- Ir in Fm$\bar{3}$m, (111) CTB, ε$_{zz}$ = +3% (z ∥ plane normal), enthalpy at the corresponding fixed σ$_{zz}$: r2SCAN (remark: not checked against measurements) fault energy per unit area 186 mJ/m²
- Ni3Sn-type MoRh$_3$: PBEsol + Boltzmann transport (remark: the same calculation in r2SCAN missed its lab check) electrical resistivity due to phonon scattering at 373 K, current along a 22.4 micro-ohm cm, ρ$_c$(373 K), phonon-limited 21.9 micro-ohm cm, phonon-limited electrical resistivity at 373 K, averaged over directions 22.2 micro-ohm cm
- initially clean GaAs(110) after adsorption of 11.8 Cl atoms per nm², removal of one surface atom as AsCl3(g), 1.35 nm² surface cell: HSE06//r²SCAN+rVV10 (remark: not checked against measurements; a rebuilt layer, which a real surface needn't reach; an upper bound) energy of removal at the most favourable site found, using surface ligands where any are needed 1.11 eV
- clean C54-TiSi$_2$(001) slab, surface Ti atom (bonded to 8 Si, and to Cl of the adsorbate; level with the adsorbate-free surface's top heavy atom) beside intact adsorbed SiMe3Cl, adsorbate coverage of 0.64 per nm²: RPBE ΔSCF on r²SCAN+rVV10 geometries (remark: its lab check passed, but had no case like this; the thin slab distorts; the surface is metastable, as it has a lower form; at best metastable, as a reacted form is lower) XPS chemical shift of Ti 2p3/2 from the substrate component 0.52 eV
- amorphous InGaZnO$_4$ with 6.9 OH per 100 Å² of surface, reaction C4H9S* + H* → BuSH at a full inhibitor layer of butanethiol (bound by BuSH + OH* → C4H9S* + H2O; 5.2 per nm²), 1.16 nm² supercell: optB88-vdW//r²SCAN+rVV10 (remark: r2SCAN+rVV10 missed its lab check on layers' densities and losses; one patch of a glass that a learned potential made; the slab has a lower form) activation energy barrier 1.14 eV, reaction energy ΔE, products in the adsorbed state 0.96 eV, reaction energy to the separated products 2.02 eV, energy required to desorb the gaseous product 1.06 eV
- amorphous Ta2O5 with 4.7 OH per nm², bis(ethylcyclopentadienyl)ruthenium adsorbed, 1.27 nm² cell: transition-state theory on rev-vdW-DF2//r²SCAN+rVV10 (remark: not checked against measurements; one patch of a glass that a learned potential made; the slab has a lower form) Arrhenius activation energy of molecular desorption at 250 °C 1.07 eV, log10(k$_{des}$/s⁻¹) for molecular desorption at 150 °C 5.0, log10(k$_{des}$/s⁻¹) for molecular desorption at 250 °C 7.4, log10(k$_{des}$/s⁻¹) for molecular desorption at 350 °C 9.1, log10(k$_{des}$/s⁻¹) for molecular desorption at 450 °C 10.2
- the reaction SiIOC(CH3)(CHC(CH3)(O))* → SiOC(CH3)(CHC(CH3)(O))* + I* on Ru/Si-terminated CsCl-type RuSi(110): optB88-vdW//rev-vdW-DF2 (remark: not checked against measurements) energy change of the surface reaction, each species adsorbed on its own 0.02 eV
- bare Ru(0001) versus β-Si3N4(0001) with 6.0 OH and 6.0 NH per nm², initial uptake of bis(ethylcyclopentadienyl)ruthenium after the inhibitor acetic acid (100 Pa; a layer with a one-molecule gap in each cell wherever it stays), precursor at 10 Pa: transition-state theory on optB88-vdW//r²SCAN+rVV10 (no better than guessing on published processes) (remark: r2SCAN+rVV10 missed its lab check on sticking probabilities; first steps on ideal surfaces, not a film's selectivity; the slab has a lower form; this approach missed its lab check on selectivity; uptake on Ru(0001) is rough) log10 of the uptake rate on Ru(0001) over that on hydroxylated Si$_3$N$_4$ at 150 °C 9.9, log10 of the uptake rate on Ru(0001) over that on hydroxylated Si$_3$N$_4$ at 250 °C 6.7, log10 of the uptake rate on Ru(0001) over that on hydroxylated Si$_3$N$_4$ at 350 °C 4.6
- oxygen–zinc neutral-atom pair in isolation, zero of energy at infinitely separated atoms, lowest electronic state obtained: scalar-relativistic r²SCAN (remark: not checked against measurements) pair potential V(r) at r = 1.5 Å -0.990 eV, pair potential V(r) at r = 1.6 Å -1.528 eV
- Ru(0001) (clean surface), surface Ru atom (bonded to H and 9 Ru, and to B of the adsorbate; level with the adsorbate-free surface's top heavy atom; one of 3 alike) beside intact adsorbed BH3, adsorbate coverage of 0.99 per nm²: r²SCAN+rVV10 Ru-H bond distance 1.83 Å, minimum Ru–Ru bond length 2.60 Å, maximum Ru–Ru bond length 2.81 Å, d(Ru–B_ads) 2.13 Å
- bilayer of H-MoSTe (S-Mo-Te from the bottom) on MoSe2 midway between AbA BcB and AbA CaC stacking, site order bottom to top, uppercase = anion, coherently strained layers: HSE06-D3(BJ) on r²SCAN+rVV10 geometries (remark: not checked against measurements) change in electrostatic potential from the bottom vacuum to the top vacuum 1532.7 mV
- single Nb adatom on the Si-terminated (10$\bar{1}$1) surface of C40-NbSi$_2$, top atoms rearranged into the most stable geometry found in the bulk-terminated surface cell: r2SCAN (remark: not checked against measurements; its lowest form is Nb on Si's site plus Si adatom; a lower path may exist; uses lower magnetic states in which it wasn't relaxed; this form of the face wouldn't be stable in equilibrium) Vineyard attempt frequency across [010] 2.1 THz, unstable-mode frequency at the saddle point, across [010] (magnitude) 2.7 THz